Computed values

At the DFT-r2SCAN level, MoRh6Pt in P4/mmm shows a nearest neighbours (Mo–Rh) of 2.67 Å, a nearest neighbours (Rh–Rh) of 2.67 Å and a nearest neighbours (Rh–Pt) of 2.71 Å.

According to r²SCAN+rVV10, C16H10ClCuN5O in P-1 has a nearest neighbours (C–H) of 1.08 Å, a nearest neighbours (N–N) of 1.16 Å, a nearest neighbours (C–O) of 1.29 Å, a nearest neighbours (C–N) of 1.30 Å, a nearest neighbours (C–C) of 1.37 Å and a nearest neighbours (C–Cl) of 1.75 Å.

At the DFT-r2SCAN level, VNi2Pt8 in C2/m shows a nearest neighbours (Ni–Pt) of 2.65 Å and a nearest neighbours (V–Pt) of 2.70 Å.

According to r²SCAN+rVV10, Cs2BaTa6O3Br15 in P-31c has a nearest neighbours (Ta–O) of 1.93 Å, a nearest neighbours (Ta–Br) of 2.61 Å, a nearest neighbours (Ba–O) of 2.73 Å and a nearest neighbours (Cs–Br) of 3.61 Å.